First-principles data

At the MACE-MPA-0 (machine-learned potential) level, Mn2ZrGeO6 (space group R3) shows a min. optical phonon freq. at Γ (imag. as negative) of 105.6 cm^-1.
According to DFT (PBE), trigonal Cd2AsBr (space group #156) has a formation energy per atom of -0.37 eV/atom.
According to DFT (PBE), tetragonal AlHf2VO8 (space group #82) ((001)-plane biaxial strain: +1.2%) has a ΔE vs. the undeformed cell of 4.160 meV per atom and a direction-averaged in-plane stress σ_ip (positive for tension) of 5.210 GPa.
According to DFT (PBEsol), ThIn4C4 (space group I4/m) has a cell volume per atom of 16.0 A^3/atom.
According to hybrid DFT (HSE06), MgBi2TiO6 (space group R-3) (+1.5% biaxial strain in the (0001) plane) has a calculated min. direct gap of 3.723 eV.
At the DFT (PBE) level, CuPt-ordered In2PAs (space group R3m) (remark: without LO-TO splitting) shows a highest-frequency Γ mode without LO–TO splitting of 291 cm^-1.
According to DFT (PBE), an atomically thin sheet of GeBiInSe4 (remark: doubtful: the gap is so narrow that the bands may be inverted) has a conduction-band effective mass of 0.14 m₀.
According to DFT (PBEsol), an atomically thin sheet of ordered ReS1.5Se0.5 (remark: doubtful) has an electron work function of 4.33 eV.
According to PET-OMAD-S (machine-learned potential), La2AgGaSb4 (space group P-4m2) (remark: doubtful: it relaxed to a cell whose proportions differ from the given one's by over 8%) has a min. optical phonon freq. at Γ (imag. as negative) of 30.68 cm^-1.
According to SevenNet-l3i5 (machine-learned potential), trigonal ordered CuGa0.5Al0.5O2 (space group #164) has an elastic constant C44 of 32.47 GPa.
According to SevenNet-0 (machine-learned potential), Ag5LiF6 (space group P-3m1) (remark: without LO-TO splitting) has a highest-frequency Γ mode without LO–TO splitting of 333 cm^-1.
At the DFT (PBE) level, hexagonal Pt3Ni3GeSi2 (space group #174) shows a formation energy per atom of -0.55 eV/atom.